1. zinc cobalt vanadium oxide (Zn<sub>2</sub>CoV<sub>2</sub>O<sub>8</sub>) (Cmce): r2SCAN+U theoretical direct band gap 2.67 eV
2. gallium vanadium oxide (GaVO<sub>4</sub>) (C2/m), (110) face: r2SCAN+U ionisation energy 7.20 eV
3. Y2CSe (R-3m): Boltzmann equation in the hybrid HSE06 relative weight of the Wigner coherence term in κ<sub>lat</sub> at 300 K (BTE with the HSE06 hybrid functional) 1.56 %, highest-to-lowest directional ratio of lattice thermal conductivity κ<sub>l</sub> at 300 K obtained by solving the BTE with HSE06 1.03, lowest principal lattice thermal conductivity (LTC) at 300 K from an HSE06 phonon BTE calculation 8.89 W m-1 K-1, mean ratio of phonon linewidth to phonon frequency at 300 K from the Boltzmann equation with HSE06 force constants 1.80 %, directionally averaged HSE06 κ<sub>L</sub> at 300 K 8.97 W m-1 K-1
4. α-Hf2O(PO4)2 (C2/m): r2SCAN+rVV10 bulk modulus B<sub>0</sub> 90 GPa
5. Pr<sub>4</sub>Ge<sub>2</sub>Cl<sub>3</sub> (P-3m1): anisotropic Eliashberg theory in r2SCAN r2SCAN superconducting critical temperature from the anisotropic Eliashberg equations 0.2 K
6. rhombohedral perovskite LaAlO<sub>3</sub>: r2SCAN with independent particles and HSE06's gap, at 589 nm birefringence Δn at 589 nm for a photon energy below the direct gap 0.017, refractive index at 589 nm (for photon energies below the direct gap) 2.05
7. Hf7ZrO16 (P1): r2SCAN modulus of rigidity 117 GPa, Young's modulus 298 GPa
8. ordered MgSn<sub>0.5</sub>Si<sub>0.5</sub>N<sub>2</sub> (I-42m): r2SCAN aa component of the lattice thermal conductivity tensor at 300 K (BTE with r2SCAN force constants) 53.05 W m-1 K-1, r2SCAN lattice thermal conductivity κ<sub>L</sub> in the b direction at 300 K from the phonon Boltzmann equation 53.05 W m-1 K-1, c-axis phonon thermal conductivity κ<sub>ph</sub> at T = 300 K (Boltzmann transport equation, r²SCAN meta-GGA) 41.86 W m-1 K-1, phonon mean free path at which the normalized cumulative κ<sub>L</sub> reaches 0.5 (BTE with r2SCAN, T = 300 K) 212.5 nm, isotropic average of the lattice thermal conductivity tensor at 300 K without isotopic disorder (phonon Boltzmann equation, r2SCAN meta-GGA) 55.21 W m-1 K-1, four-phonon contribution to the total scattering rate of heat-carrying phonons at 300 K (BTE, r2SCAN) 1.7 %
9. silver tin fluoride (Ag<sub>2</sub>SnF<sub>8</sub>) (C2/m): r2SCAN+rVV10 density 5.39 g/cm³, energy relative to the most stable decomposition products 31 meV/atom, cohesive energy per atom 3.47 eV per atom
10. half-Heusler YNiSb, temperature: 600, carriers: electrons, doping: 19: r2SCAN theoretical band gap with SOC 0.37 eV
11. calcium yttrium oxide (CaY<sub>2</sub>O<sub>2</sub>) (I4/mmm): PBEsol theoretical band-gap energy 0.00 eV
12. MgV4Ru5 (P4/mmm): r2SCAN bulk modulus B<sub>0</sub> 212 GPa